First-principles data

Task: estimate the rev-vdW-DF2 result for an ordered monolayer of the silanetriol C12H12O3Si (O-H* + R-Si(OH)3 → O-Si(OH)2R* + H2O, R = biphenyl-4-yl) on α-quartz SiO2(0001) with a surface concentration of geminal silanols of 9.7 × 10¹⁴ cm⁻² (molecules packed at 3.25 per nm², 2 to a cell) (remark: the silanes aren't cross-linked).
Answer: average number of molecule–surface bonds 1 per molecule and mean Si_ads–O_surf bond length 1.65 Å

Task: estimate the rev-vdW-DF2 result for an ordered monolayer of the thiol C6H6S (R-SH → RS* + H*, R = phenyl, H* on a surface anion) on pristine m-HfO2(001) (molecules packed at 3.79 per nm², 2 to a cell).
Answer: average number of molecule–surface bonds 2 per molecule and mean S_ads–Hf_surf bond length 2.82 Å

Q: What does rev-vdW-DF2 give for an ordered monolayer of the phosphonic acid C6H7O3P (R-PO(OH)2 → RPO3H* + ½ H2, R = phenyl) on bare (111)-oriented copper surface (molecules packed at 5.21 per nm², 2 to a cell)?
A: The average number of molecule–surface bonds is 2 per molecule and the mean O_ads–Cu_surf bond length is 2.01 Å.

Q: What does rev-vdW-DF2 give for an ordered monolayer of the thiol C7H8S (R-SH → RS* + H*, R = benzyl, H* on a surface anion) on bare Cu2O(111) (4.84 molecules per nm², 3 per cell) (remark: a non-stoichiometric surface may be more stable; the molecules pull a cation off the surface, and may etch it)?
A: The average number of molecule–surface bonds is 2 per molecule and the mean S_ads–Cu_surf bond length is 2.16 Å.